Simulation summary

Calculations on SnTa6Si (Pm-3, No. 200) with PET-OMAD-S (machine-learned potential) yield a V/N of 17.2 Å3/atom. Calculations on an isolated sheet of Mo3WSeTe7 (Pm, No. 6) (1 layer) with PBE+D3(BJ) yield an electronic density of states near the Fermi level (within about 0.2 eV) of 0.279 states/eV per atom. Calculations on Ni7Pt5Fe2Mn2 (P2, No. 3) with PET-OMat-S (machine-learned potential) yield a formation energy of -0.21 eV per atom. Calculations on a FeMoCsP2(100) slab (I-4m2, No. 119) (3.9 Å film) with PBE (remark: doubtful) yield a specific surface energy of 0.91 J/m². With PBEsol, we obtain for a MoGeSi(110) slab (I4mm, No. 107) (4.6 Å film) an electronic density of states near the Fermi level (within about 0.2 eV) of 0.747 states/eV per atom. With PBEsol, we obtain for an isolated sheet of ZrHfS2Te2 a cell length a of 3.625 Å, a lattice parameter b of 6.520 Å, an avg. NN distance rNN of 2.648 Å, a distance between the outermost atomic planes of 3.868 Å and a mean bond length at the Te site for 3-fold coordination of 2.880 Å. Calculations on Cu2AgLi2Cl5 (C2/m, No. 12) with PBEsol (remark: doubtful: the cell and its end members may not have kept one structure) yield a ΔE_mix vs. C2/m Ag3Cu2Cl5 and C2/m Li3Cu2Cl5 of 5.411 meV/atom. With PBEsol, we obtain for neutral v_Y in YB6 (Pm-3m, No. 221) (28-atom cell) (remark: doubtful) an electronic density of states near the Fermi level (within about 0.4 eV) of 0.060 states/eV per atom. Calculations on FeLaBi2O6 (R3, No. 146) with r2SCAN yield a maximum spin magnetic moment on a single atom of 4.083 μB. With LDA, we obtain for an In5NP3As(010) slab (Imm2, No. 44) (6.1 Å film) an electron affinity of 4.94 eV. Calculations on N_C in Si5C (P3m1, No. 156) (1 in 4) with PBE yield a unit cell dimension c of 8.900 Å, an average bond length at the dopant site (4 nearest neighbors) of 2.176 Å and a lattice volume change on a per-atom basis of 1.958 %. Calculations on ScGa3Al2N6 (P3m1) with HSEsol yield a calculated widest band gap in the vicinity of the Fermi level of 3.864 eV and a calculated E_gap (HOMO-LUMO) of 3.864 eV. With r²SCAN+D3(BJ), we obtain for Ga3AlP2As2 (Fmm2, No. 42) (remark: doubtful: it includes the strain energy of another functional's geometry) a ΔE_mix vs. P-4m2 Al2PAs and P-4m2 Ga2PAs of 2.386 meV/atom. With r2SCAN, we obtain for the (001) surface of Co4Cu (Immm) (18.2 Å film) an electronic density of states near the Fermi level (within about 0.2 eV) of 0.761 states/eV per atom, a near-EF spin polarization of -63.44 % and a maximum spin magnetic moment on a single atom of 1.946 μB. With PBE+D3(BJ), we obtain for an isolated sheet of SbP (Aem2, No. 39) (1 layer) (remark: doubtful) an ionisation energy of 4.14 eV. Calculations on a NiPd(100) slab (C2/m, No. 12) (8.7 Å film) with PBE yield a magnetic moment per atom of 0.57 μB per atom. Calculations on SnCuP2 (I-42d, No. 122) with PBE yield a V/N of 21.6 Å3/atom. Calculations on ZnAgCa (C2/m, No. 12) with PBEsol yield a cell length a of 10.54 Å, a lattice parameter b of 4.550 Å, a unit cell dimension c of 7.183 Å, a density of 5.606 g/cm^3, an avg. NN distance rNN of 2.774 Å and a conventional unit-cell parameter β of 132.8 °. Calculations on an isolated sheet of In2TeSe (Cm, No. 8) (1 layer) with HSE06@PBE yield an electron affinity of 3.96 eV. Calculations on a pseudobrookite Ti2MgO5(001) slab (15.0 Å film) with r2SCAN yield an electron affinity of 3.65 eV. Calculations on an isolated sheet of MoSSe (P-3m1, No. 164) (3 layers) with LDA (remark: doubtful) yield an electron affinity of 4.17 eV. Calculations on a neutral Al-on-Ga antisite (site 2 of 3) in In2Ga3AlN6 (Cm) (36-atom cell) with PBE yield a mean radial displacement of the defect's first coordination shell (positive outward) of -0.053 Å and a maximum host-atom displacement of 0.056 Å. Calculations on Mg2Zn3Cd3O8 (Pm) with WC yield a harmonic average of the effective mass of holes over crystal directions of 0.419 m0 and a ΔE_mix vs. Pm MgZn3O4 and Pm MgCd3O4 of 19.32 meV/atom. With PBE, we obtain for a GaAlN2(11-20) slab (P3m1, No. 156) (7.9 Å film) an avg. NN distance rNN of 1.871 Å, a z_max − z_min of the slab's atomic positions of 6.463 Å and a shortest interatomic contact of 1.802 Å.